Calculated properties

1. Na$_{4}$Tb$_{3}$BiS$_{8}$ [R$\bar{3}$m, rhombohedral]: r2SCAN shifted to the HSE06 gap (remark: 4f levels left out) direct absorption onset at α = 1 μm⁻¹ 3.57 eV, computed offset of the absorption onset above the band gap 0.45 eV, direct absorption onset at α = 10 μm⁻¹ 3.93 eV, absorption coefficient at 589 nm from direct transitions 0.00 per μm, ideal PCE at 0.5 μm absorber thickness (direct transitions only) 0.8 %
2. BaBi2O6 [Fddd]: r²SCAN energy spacing of the two uppermost valence bands 0.05 eV
3. CsCl-type NpAs [Pm-3m]: r²SCAN Np magnetic moment 3.76 μ_B, As magnetic moment -0.25 μ_B [lab value: NpAs (NaCl type, Fm-3m): ordered moment = 2.5 μB (for Np)]
4. La$_{3}$IrPt [C2/m, monoclinic]: r²SCAN minimum lanthanum–iridium bond distance d$_{min}$ 2.83 angstrom, minimum lanthanum–platinum bond distance d$_{min}$ 2.92 angstrom